formula  space group  method  activation energy of Cu's diffusion in the perfect crystal, in dynamics under a potential corrected by DFT [eV]  log tracer diffusion coefficient of Cu (or its upper limit) at 600 K in the perfect crystal [log₁₀ of cm²/s]
Cu7Se4  No. 80  PET-MAD corrected by r2SCAN, by classical dynamics  0.19  -4.98